compound, symmetry, case, functional, result
SbAlO2S, "P4mm, no. 99", -, LMBJ, m_h* (harmonic average over directions) 0.526 m₀
LaYCuZn, F-43m, -, PET-MAD-S 1.6 (machine-learned potential), formation energy from the elements -0.27 eV atom⁻¹
Ag-Cu compound AgCu5, "P4/mmm, no. 123", -, HISS, lowest zone-centre optic mode frequency (negative when imaginary) 74.00 cm^-1
AlB5N6, "P3m1, no. 156", at a pressure of 10 GPa, PET-OMat-S (machine-learned potential), mean atomic volume 6.5 Å³/atom